DFT results

PtCu2 intermetallic in P-3m1 | GGA-PBE | N(E) within ~0.2 eV of EF: 0.362 states/eV per atom | mean magnitude of the group velocity on the Fermi surface: 8.192 10⁵ m/s
S2 Se1 Te1 Ti2, sheet | GGA-PBE (remark: doubtful) | N(E) within ~0.2 eV of EF: 0.319 states/eV per atom
C3 Hf1 Si2 in P3m1 | optB88-vdW | N(E) within ~0.2 eV of EF: 0.232 states/eV per atom
P4 Te1 Ti2 in P-6m2 | GGA-PBE | N(E) within ~0.2 eV of EF: 0.489 states/eV per atom
Pb2ZrNbO6 (lead zirconium niobium oxide) in P4/mmm | GGA-PBEsol | N(E) within ~0.2 eV of EF: 0.330 states/eV per atom
VSn2S6 in P-3m1, at 3 GPa | LDA (VWN) | N(E) within ~0.2 eV of EF: 0.298 states/eV per atom | spin polarisation of the electronic states near the Fermi level: 74.97 % | largest local magnetic moment (spin contribution): 1.081 μB
WSi2 (tungsten silicide) in P6/mmm | GGA-PBE | N(E) within ~0.2 eV of EF: 0.426 states/eV per atom | total energy with respect to the MoSi2 structure type: 674.8 meV atom⁻¹
CdGa2As2 in Cmmm | r2SCAN+rVV10 | N(E) within ~0.2 eV of EF: 0.360 states/eV per atom
Gd2CuO4 (gadolinium copper oxide) in I4/mmm | WC (remark: doubtful) | N(E) within ~0.2 eV of EF: 0.110 states/eV per atom | spin polarisation of the electronic states near the Fermi level: 6.80 %
TaMoN2 (tantalum molybdenum nitride) in P-6m2 | LDA | N(E) within ~0.2 eV of EF: 0.375 states/eV per atom
ZrAg intermetallic in Pm-3m | LDA | N(E) within ~0.2 eV of EF: 1.544 states/eV per atom | mean magnitude of the group velocity on the Fermi surface: 2.810 10⁵ m/s
MoN (molybdenum nitride) in P63/mmc | r²SCAN | N(E) within ~0.2 eV of EF: 0.349 states/eV per atom
ZnZr2NiIn in Cmmm, at 10 GPa | GGA-PBE | N(E) within ~0.2 eV of EF: 0.554 states/eV per atom
PdAuAgSn intermetallic in R-3m, pressure: 5 GPa | GGA-PBE | N(E) within ~0.2 eV of EF: 0.326 states/eV per atom
C40 TaGe2, +3% axial strain along [0001] at fixed cross-section | GGA-PBEsol | N(E) within ~0.2 eV of EF: 0.424 states/eV per atom | longitudinal stress in uniaxial tension (+) or compression (−): 11.29 GPa
NbPtS2Se2 in P3m1 | r²SCAN | N(E) within ~0.2 eV of EF: 0.441 states/eV per atom